An O atom (bonded to 2 In and 1 Zn; 3.25 Å from the defect) at interstitial H (charge +1; as a hydroxyl; nearest metals Ga at 2.5 Å, In at 2.7 Å, Zn at 3.0 Å, In at 3.2 Å and Ga at 3.6 Å) in amorphous InGaZnO4 generated with a cooling rate of 270 K/ps was studied in r²SCAN (remark: such values missed their lab check; a learned potential made the glass), where its quadrupole coupling C_Q of ¹⁷O equals 5.61 MHz and its field-gradient asymmetry η equals 0.41.